DFT results

## elementary step Mo(HBr)(NH)Br3* → Mo(NH)Br3* + HBr* on the Mo/N termination of β-Mo2N(001)
harmonic transition-state theory on RPBE//rev-vdW-DF2 results
remark: the program warned about an electronic state
log10 of the reverse reaction rate per site in s⁻¹ at unit coverages and 300 °C: 4.3

## the reaction Ru(Cp)* → Ru(cyclo[CCHCHCHCH])* + H* on Ru(0001) precovered with 3.9 O per nm², 1.02 nm² cell
harmonic transition-state theory on optB88-vdW//rev-vdW-DF2 results
remark: the same calculation in rev-vdW-DF2 missed its lab check on clean surfaces' barriers; an adsorbate's ring lies on the surface, and has nearly left its metal
log10 of the reverse reaction rate per site in s⁻¹ at unit coverages and 300 °C: 10.0

## decomposition of surface-bound SiH2Cl2 to surface-bound SiH2Cl and Cl on Si-terminated TaSi2(10-12) bearing an Cl precoverage of 9.2 per nm², 1.53 nm² surface supercell
harmonic transition-state theory on rev-vdW-DF2 results
remark: this method missed its lab check on clean surfaces' barriers; the surface itself rearranges; the layer rearranges into a higher form than its reference, and a lower one may exist; an adsorbed state may be short-lived; the layer has a lower arrangement that the search missed; counts from the reactant's rearranged layer; the top may be too high, as its layer is in a higher form than the reactant's; may include a further rebuilding of the surface; the layer is metastable; only an estimate, as no saddle converged
log10 of the reverse reaction rate per site in s⁻¹ at unit coverages and 300 °C: -2.0

## the reaction MoO2Br2* + SiI3* → MoO2Br* + SiBrI3* on Si-terminated hexagonal MoSi2(10-11)
harmonic transition-state theory on r²SCAN+rVV10//rev-vdW-DF2 results
remark: the same calculation in rev-vdW-DF2 missed its lab check on barriers; the surface itself rearranges; close to its periodic image, so may depend on the cell's size; further bonds break past the saddle
log10 of the reverse reaction rate per site in s⁻¹ at unit coverages and 300 °C: 10.3